Simulation summary

LiPtBi [F-43m]; derived from the RPA on a second structure type (on r²SCAN's orbitals); abs(ΔE_RPA) vs. the PbFCl-type phase: 27 meV per atom